| compound | symmetry | system | functional | remark | result | experiment |
|---|---|---|---|---|---|---|
| fluorite TiO2 | No. 225 | at a pressure of 6 GPa | PBEsol | - | mean electronic dielectric constant ε_∞ 9.976; long-wavelength index of refraction (isotropic average) 3.159; linear birefringence (e-ray index minus o-ray index) 0.000 | TiO2 (phase not stated) at ambient pressure: refractive index 2.71 (polymorph); TiO2 (rutile, P42/mnm) at ambient pressure: electronic permittivity 7.37 (weighted mean over directions), size of the birefringence 0.279 (single crystal, at 650 nm) |
| SrCaTi2O6 | No. 121 | biaxial ε_∥ = -0.8%, (001) plane | LDA | doubtful | orientationally averaged effective hole mass (harmonic average) 1.231 m_0 | - |